Computed values

When ordered Zr0.5Ti0.5Ag4 in C2/m is calculated with HSE, the calculated band gap is 0.00 eV. We ran SevenNet-0+D3(BJ) (machine-learned potential) on a neutral In-on-Se antisite (next to 3 Bi and 3 In) in In2Bi2Se5 in P-3m1 (36-atom cell, from the pure elements) and found that its formation energy is 1.53 eV. When the (101) face of Ba5Ca in P4/mmm (slab thickness = 13.7 Å) is calculated with HSE, the calculated band gap is 0.00 eV. We ran r²SCAN on Ge3Si2C in I-4m2 and found that its lattice constant a is 3.696 Å and its lattice constant c is 15.82 Å. When Fe6CoNi5Pt2 in Amm2 is calculated with GGA-PBEsol, the density is 11.02 g/cm³, the mean distance to the nearest neighbour is 2.424 Å, the lattice constant a is 4.044 Å, the lattice constant b is 4.044 Å, the lattice constant c is 19.86 Å and the mean distance from Co to its 8 nearest neighbours is 2.428 Å. We ran HSE12s on the (111) surface of Na2PdH6 in Fm-3m (12.5 Å film) and found that its ionization potential is 6.41 eV. We ran r2SCAN+rVV10 on MgPb2S3 in Immm and found that its electron effective mass is 0.26 m_e. When a Nb atom occupying a Ge lattice site in chalcopyrite ZnGeP2 in I-42d (1-in-8 replacement) is calculated with AM05, the net spin moment of the cell is 0.995 μB and the largest spin moment on one atom is 0.627 μB. When the (010) face of ordered PbS0.25Se0.75 in C2/m (slab thickness = 8.6 Å) is calculated with GGA-PBEsol, the ionization potential is 4.70 eV. When a neutral Hf-on-Pd antisite (site 4 of 4) in Hf2Pd9Sn in P4/mmm (24-atom cell) is calculated with r2SCAN+SOC, the density of states within about 0.4 eV of the Fermi level is 0.335 states/eV per atom. When GdCo2B2 in I4/mmm is calculated with PET-OMat-S (machine-learned potential), the volume is 12.1 Å³/atom. We ran LDA on Cd5Zn2S6Se in R3m and found that its calculated widest gap near the Fermi level is 0.810 eV and its calculated gap between filled and empty levels is 0.810 eV. Experimentally, V2O5 (Pmmn) has a band gap of 2.3 eV. We ran HSE on V2O5 in Cc and found that its calculated widest gap near the Fermi level is 2.982 eV and its calculated gap between filled and empty levels is 2.982 eV. When a neutral vacancy on the O sublattice (site 2 of 6) in La3LuO6 in Pm (vs. pure elements, 30 atoms/cell) is calculated with HSE, the formation energy is 6.70 eV. When a (11-20)-oriented slab of Ta4SnC2P (with a thickness of about 8 Å, orientation given in the ordered crystal's own axes) is calculated with optB88-vdW, the density of states within about 0.2 eV of the Fermi level is 0.579 states/eV per atom. When FrICl2 in R-3m is calculated with LAK, the electron effective mass is 0.77 m_e. When AlVO4 in Cmcm is calculated with GGA-PBEsol, the transverse speed of sound in a polycrystal is 4.392 km/s and the elastic Debye temperature is 656.3 K. When a two-dimensional (2D) nanosheet of GeBi2Se4 in R3m (1L nanosheet) is calculated with HSE (remark: doubtful), the electron affinity is 4.74 eV. We ran HSE on CaInO2Cl in C2/m and found that its lattice constant a is 11.18 Å, its lattice constant b is 3.943 Å, its lattice constant c is 8.657 Å, its density is 4.001 g/cm³, its mean distance to the nearest neighbour is 2.263 Å and its β of the conventional cell is 104.6 °. We ran GGA-PBEsol on Ba2LaRuS3O3 in Fmm2 (remark: doubtful: the cell and its end members may not have kept one structure) and found that its energy of mixing from Ba2LaRuO6 and Ba2LaRuS6 in the Fm-3m structure is 57.42 meV/atom. When the (100) face of V5Al2 in C2/m (slab thickness = 9.1 Å) is calculated with r²SCAN, the density of states within about 0.2 eV of the Fermi level is 0.932 states/eV per atom. When Mg5TiIr6 in Immm is calculated with GGA-PBEsol, the lowest optical phonon at the zone centre (negative if imaginary) is 63.77 cm⁻¹. When a neutral Ac vacancy in Na2AcYSe4 in P2/m (32-atom cell, from the pure elements) is calculated with LDA (remark: doubtful: it includes the strain energy of another functional's geometry), the formation energy is 8.86 eV. When the (0001) surface of AmCl3 in P63/m (4.1 Å film) is calculated with HSE03, the ionization potential is 7.82 eV. When a neutral Ga interstitial in In7GaSe8 in P3m1 (48-atom cell, from the pure elements) is calculated with LDA (remark: doubtful: it includes the strain energy of another functional's geometry), the formation energy is 0.91 eV. When Ta2CrS5Se in Cm is calculated with r²SCAN, the density of states within about 0.4 eV of the Fermi level is 0.294 states/eV per atom, the spin polarisation near the Fermi level is -96.52 % and the largest spin moment on one atom is 2.260 μB. When the (010) face of BaAgSbSe3 in P21/m (slab thickness = 8.5 Å) is calculated with HSE, the calculated band gap is 1.76 eV. When the (11-20) face of MoRhCo2 in P3m1 (slab thickness = 4.0 Å) is calculated with HSE, the work function is 4.26 eV. When a Cu atom occupying a Pt lattice site in ZrPtSi in P63mc (1-in-12 replacement) is calculated with HISS, the density of states within about 0.4 eV of the Fermi level is 0.215 states/eV per atom. When Y2Au2Sn in P42/mnm is calculated with r²SCAN, the volume is 23.3 Å³/atom. When RuCoGa2 in Fm-3m is calculated with HSE12s, the calculated band gap is 0.00 eV. We ran HSE on the (010) face of CoPSe in Pca21 (slab thickness = 11.1 Å) and found that its calculated band gap is 1.50 eV.